Computed values

Within r2SCAN, monoclinic Ca3IrO5 [C2/c] (remark: the magnetic order is undecided) is found to have a net spin moment of 0.04 μB/atom.
Hf2Mn3Al [P63/mmc] was studied in r2SCAN (remark: the magnetic order is undecided), where its net spin moment equals 0.00 μB/atom.
Within r2SCAN+U+rVV10, orthorhombic Cs4AgCu(HF2)F7 [Pmmm] is found to have a net spin moment of 0.06 μB/atom.
Within r2SCAN+rVV10, monoclinic CuMg2InSe4 [Cm] is found to have a net spin moment of 0.00 μB/atom.
Within r2SCAN+rVV10, monoclinic TiSn2As4 [P2_1/m] is found to have a net spin moment of 0.00 μB/atom.
trigonal GeSi2Te5 [P-3m1] was studied in r2SCAN+rVV10, where its net spin moment equals 0.00 μB/atom.
monoclinic LiCo2Rh [C2/m] was studied in r2SCAN, where its net spin moment equals 1.06 μB/atom.
monoclinic SrSn2Se5 [C2/c] was studied in r2SCAN, where its net spin moment equals 0.00 μB/atom.